| crystal | symmetry | case | functional | remark | activation energy for C-vacancy-mediated diffusion at equilibrium under Hf-rich conditions, referenced to the most stable site [eV] | activation energy for C-vacancy-mediated diffusion at equilibrium under C-rich conditions, referenced to the most stable site [eV] |
|---|---|---|---|---|---|---|
| HfC | Fm-3m | dissolved Al, rich limits set by the pure elements or spontaneous vacancies, ignoring other compounds | PBEsol on r2SCAN geometries | the same calculation in r2SCAN missed its lab check | 3.14 | 6.79 |